Simulation summary

MgZnO<sub>2</sub> (Pmc21) with 12.5% of the Zn sites occupied by Mo (2.6×10²¹ cm⁻³), ordered alloy, neutral dopants (periodic supercell), pristine r2SCAN lattice, site symmetry C<sub>s</sub>, spin-orbit coupling excluded; HSE06 on r2SCAN geometries (remark: not checked against measurements; the host is distorted throughout the cell; another form is close in energy, and other methods may prefer it; the valence band edge is ill-defined); mean position of the second-lowest minority-spin-channel Mo-d state in the conduction band with respect to the valence-band top: 7.56 eV; bottom of the second-lowest minority-spin Mo d level in the conduction band above the valence band edge: 7.11 eV; highest energy of the second-lowest minority-spin molybdenum d level in the conduction band above the valence-band top: 8.38 eV; filling of the second minority-spin Mo d level counted up from the lowest, in the conduction band: 0.0 %; percentage of the second-lowest minority-spin Mo d level in the conduction band localized on Mo: 44 %